| Formula | Case | Method | Remark | Result |
|---|---|---|---|---|
| gas-phase reaction Cu(iPr-amd) + OH → Cu(CH3CH(CH3)NC(CH2)NCH(CH3)CH3) + H2O | iPr-amd: N,N'-diisopropylacetamidinate | transition-state theory with Eckart tunneling on ωB97M-V//ωB97X-D3(BJ) | not checked against measurements; overstated, as the saddle lies below the reactants; the pair may be trapped as a complex | common logarithm of the limiting high-pressure reaction probability per collision at 200 °C 0.0; common logarithm of the limiting high-pressure reaction probability per collision at 300 °C -0.3; common logarithm of the limiting high-pressure reaction probability per collision at 400 °C -0.8 |
| fluorinated bixbyite Y2O3(111), with 3.1 bridging F per nm² | S atom (in C2H5S; bonded to C, and to 3 Y of the surface) of reacted EtSH (split into C2H5S (on Y) and H (on O)), coverage 0.52 per nm² | PBEsol ΔSCF on r2SCAN+rVV10 geometries | not checked against measurements; other products may be lower | ΔE_B(S 2p3/2) relative to S bound to H and C in C₂H₅SH(g) -2.95 eV |
| bare InSb(110) surface | reaction Sb(CH3)3(g) → Sb(CH3)2* + CH3* (dissociative adsorption; Sb(CH3)2 goes to the Sb atom and CH3 to the In atom) at two bonded surface atoms (bare In and bare Sb), 1.80 nm² surface cell | r2SCAN+rVV10 | this method missed its lab check on barriers | ΔE‡ (from the adsorbed state) 1.79 eV; E_TS relative to separated reactants 0.82 eV; energy barrier of the reverse step 1.67 eV |
| amorphous In-Zn-O with In:Zn = 1:2 | mean spectrum of 56 random O atoms, without defects, with a broadening of 1 eV, energy calibration based on the measured peak position of ZnO | r2SCAN with a full core hole | not checked against measurements; a learned potential made the glass | O K-edge XANES peak height (absolute cross section, peak 1 of 2) 0.92 Mb; O K-edge absorption cross section at the 2nd of 2 peaks 0.75 Mb |
| Si2Cl6* → SiCl2SiCl3* + Cl* step on Ni-terminated δ-Ni2Si (100) (indexed with b < a < c) bearing a precoverage of 22.9 Ni per square nanometre | surface cell area 1.05 nm² | optB88-vdW//rev-vdW-DF2 | the same calculation in rev-vdW-DF2 missed its lab check on clean surfaces' barriers; the saddle is mainly another motion than the bond's breaking; the clean surface's value is doubtful | E_TS(covered) − E_TS(clean), both relative to the gas phase -0.38 eV |
| clean (110) surface of copper | Mo atom (in Cl4Mo; bonded to 4 Cl, and to 5 Cu of the surface) of the adsorbed product of the step MoCl5 → MoCl4* + Cl*, at a coverage of 0.93/nm² | r2SCAN on r2SCAN+rVV10 geometries | the product may have lower forms | ground-state Bader charge of Mo 1.22 e; final-state Bader charge of Mo, including the core-hole charge 0.95 e; on-site spin magnetic moment μ_s of Mo (ground state, no core hole) 2.39 Bohr magnetons; Mo local spin moment in the core-ionized state 2.16 Bohr magnetons; core-hole-induced increase in the adsorbate's Bader electron count (overestimates CT) 1.10 |
| amorphous In-Zn oxide (In:Zn = 1:1) | Zn atom (bonded to 4 O; 2.43 Å from the defect) at interstitial H (charge -1; as a hydroxyl; nearest metals Zn at 2.4 Å, Zn at 2.5 Å, Zn at 2.6 Å, Zn at 2.8 Å and In at 3.3 Å) | HSE06 on r2SCAN geometries | such values missed their lab check; a learned potential made the glass; it may ionize in a larger cell; metals trap two of the electrons, and in HSE06 such forms are almost never as stable as charge +1 | ⁶⁷Zn quadrupole coupling C_Q (eQV_zz/h) -29.3 MHz |
| Ba-alloyed SrTiO3 perovskite with 4 Ba on the Sr sublattice per 8 formula units | one quasi-random cell, (111) film at 0% biaxial strain, space group Cc | HSE06 on r2SCAN+rVV10 geometries | not checked against measurements; for one orientation of the dopants | computed band-gap energy 3.61 eV |